Computed values

Na2ZrMoO6 (R3) / DFT-PBE (remark: doubtful) / average electron effective mass: 0.99 m₀
InS (P63/mmc), 2D sheet, 3 layers / r²SCAN+rVV10 / average electron effective mass: 0.22 m₀
HfSnS4 (Imma) / LAK / average electron effective mass: 0.46 m₀
Sn2S3Se (Cm), 2D sheet, 3 layers / rev-vdW-DF2 (remark: doubtful) / average electron effective mass: 0.40 m₀
Si3GeSn2 (I-4m2) / GLLB-SC / average electron effective mass: 0.11 m₀
AlGa2B3N3P3 (P-62m) / PBE+D3(BJ) (remark: doubtful: the gap is so narrow that the bands may be inverted) / average electron effective mass: 0.11 m₀
Os3RuP8 (C2/m) / GLLB-SC / average electron effective mass: 0.69 m₀
InGa2AlP4 (Amm2) / DFT-PBEsol / average electron effective mass: 0.19 m₀
HfS3 (P21/m) / PBE+D3(BJ) / average electron effective mass: 0.64 m₀
Sn4Se5S3 (Cm) / DFT (LDA) (remark: doubtful) / average electron effective mass: 0.40 m₀
Cu3TaSeS3 (R3m) / DFT-PBEsol / average electron effective mass: 1.20 m₀
1T-HfS2, 2D sheet, 3 layers / PBE+D3(BJ) / average electron effective mass: 0.44 m₀